DFT results

RbNiScCl6 (P312) by r2SCAN+U+rVV10 → total magnetic moment per atom 0.2 μB/atom
monoclinic KNpCl$_{5}$ (C2/c, monoclinic) by r2SCAN+rVV10 → total magnetic moment per atom 0.0 μB/atom
Mn2FeO5 (Cmcm) by r2SCAN+U → total magnetic moment per atom 0.2 μB/atom
triclinic Sr$_{16}$Ti$_{12}$O$_{39}$ (P1, triclinic) by r2SCAN+U → total magnetic moment per atom 0.0 μB/atom
trigonal MnCuSb$_{2}$ (P$\bar{3}$m1, trigonal) by r²SCAN → total magnetic moment per atom 0.0 μB/atom
tetragonal MnCo$_{3}$Ga$_{4}$ (P4/mmm, tetragonal) by r²SCAN → total magnetic moment per atom 0.3 μB/atom
hexagonal ScTi$_{5}$Sn$_{3}$ (P6$_{3}$/mcm, hexagonal) by r²SCAN → total magnetic moment per atom 0.0 μB/atom
hexagonal HfTiSn (P6$_{3}$/mmc, hexagonal) by r²SCAN → total magnetic moment per atom 0.0 μB/atom
orthorhombic CaEuAu$_{2}$In$_{4}$ (Amm2, orthorhombic) by r²SCAN → total magnetic moment per atom 0.0 μB/atom
monoclinic AgCrTiS$_{4}$ (P2$_{1}$/m, monoclinic) by r²SCAN → total magnetic moment per atom 0.0 μB/atom
tetragonal Sr$_{2}$ZrTcO$_{6}$ (P4/mmm, tetragonal) by r²SCAN → total magnetic moment per atom 0.0 μB/atom
tetragonal Sr$_{2}$Mn$_{3}$Bi$_{2}$O$_{2}$ (I4/mmm, tetragonal) by r²SCAN → total magnetic moment per atom 0.0 μB/atom